Simulation summary

- TiAl growth by thermal ALD from TiF$_4$ followed by Al(CH$_3$)$_3$ and finally H$_2$ on a γ-TiAl(110) substrate with Al termination, doses: 10 Pa for 2 s then 100 Pa for 10 s then 100 Pa for 10 s, with 5 s purges: a mean-field microkinetic model on rev-vdW-DF2 (worse than guessing on published processes) (remark: this model missed its lab check; saturation is unsure, as dense layers rebuild the surface; no growth of TiAl, with solid TiC favoured; that may be false, as this functional puts deposition too far uphill) net Al growth per cycle (200 °C) 0.00 atoms/nm², net Ti growth per cycle (200 °C) 0.00 atoms/nm²
- thermally activated (plasma-free) ALD of Al3Ti on Al3Ti(110) with Al termination, exposures in the order TiI4, Al(CH3)3, H2, doses: 10 Pa for 2 s then 100 Pa for 10 s then 100 Pa for 10 s, with 5 s purges: a mean-field microkinetic model on rev-vdW-DF2 (worse than guessing on published processes) (remark: this model missed its lab check; saturation is unsure, as dense layers rebuild the surface; etching, with solid C favoured; that may be false, as this functional puts deposition too far uphill; the amount may depend on the film's assumed reach; the co-reactant alone keeps depositing its own metal) net Al growth per cycle (400 °C) -3.4 atoms/nm², net Ti growth per cycle (400 °C) -1.1 atoms/nm²
- thermally activated (plasma-free) ALD of RuAl on RuAl(100) with Al termination, exposures in the order Ru3(CO)12, AlCl3, H2, doses: 10 Pa for 2 s then 100 Pa for 10 s then 100 Pa for 10 s, with 5 s purges: a mean-field microkinetic model on r2SCAN+rVV10//rev-vdW-DF2 (worse than guessing on published processes) (remark: this model missed its lab check; growth from the precursor alone may be false; the model has no sink for the precursor's carbon, so any that stays limits growth; no growth of RuAl, with solid Al2O3 favoured; that may be false, as this functional puts deposition too far uphill; not yet steady) net Al growth per cycle (400 °C) 0.023 atoms/nm², net Ru growth per cycle (400 °C) 0.0089 atoms/nm²
- thermal RhAl ALD (substrate: Al/Rh-terminated RhAl(110), pulse sequence: Rh(CH$_2$CHCH$_2$)$_3$, Al(N(CH$_3$)$_2$)3, H$_2$), doses: 10 Pa for 2 s then 100 Pa for 10 s then 100 Pa for 10 s, with 5 s purges: a mean-field microkinetic model on r2SCAN+rVV10//rev-vdW-DF2 (worse than guessing on published processes) (remark: this model missed its lab check; the model has no sink for the precursor's carbon, so any that stays limits growth; no growth of RhAl, with solid C favoured; that may be false, as this functional puts deposition too far uphill; not yet steady) net Al growth per cycle (100 °C) 0.0080 atoms/nm², net Rh growth per cycle (100 °C) 0.0080 atoms/nm²
- thermally activated (plasma-free) ALD of Al$_3$Ta on Al$_3$Ta(110) with Al termination, half-cycles in the order TaBr$_5$, AlH(CH$_3$)$_2$, doses: 10 Pa for 2 s then 100 Pa for 10 s, with 5 s purges: a mean-field microkinetic model on RPBE//rev-vdW-DF2 (worse than guessing on published processes) (remark: this model missed its lab check; saturation is unsure, as dense layers rebuild the surface; self-limited growth, off the film's composition, with solid Ta2C favoured; may be a numerical spike) net Al growth per cycle (100 °C) 0.21 atoms/nm², net Ta growth per cycle (100 °C) 0.81 atoms/nm²
- thermal ALD of CoAl on Al/Co-terminated CoAl(110) from Co(iPr-amd)2, then Al(CH3)2Cl, then H2, doses: 10 Pa for 2 s then 100 Pa for 10 s then 100 Pa for 10 s, with 5 s purges, iPr-amd: N,N'-diisopropylacetamidinate: a mean-field microkinetic model on RPBE//rev-vdW-DF2 (worse than guessing on published processes) (remark: this model missed its lab check; the precursor already loosens a ligand as it lands; the model has no sink for the precursor's carbon, so any that stays limits growth; the precursor may be bound too weakly, as this method favours another spin; no growth of CoAl, with solid C favoured; that may be false, as this functional puts deposition too far uphill) net Al growth per cycle (100 °C) 0.00 atoms/nm², net Co growth per cycle (100 °C) 0.00 atoms/nm²
- thermal ALD of NiAl on Al/Ni-terminated NiAl(110) from Ni(Me-amd)2, then Al(CH3CH(CH2)CH3)3, doses: 10 Pa for 2 s then 100 Pa for 10 s, with 5 s purges, Me-amd: N,N'-dimethylacetamidinate: a mean-field microkinetic model on RPBE//rev-vdW-DF2 (worse than guessing on published processes) (remark: this model missed its lab check; growth from the precursor alone may be false; the precursor already loosens a ligand as it lands; the model has no sink for the precursor's carbon, so any that stays limits growth; unlimited, CVD-like growth from an endless supply of gas, off the film's composition) net Al growth per cycle (400 °C) 0.00 atoms/nm², net Ni growth per cycle (400 °C) 2.0 atoms/nm²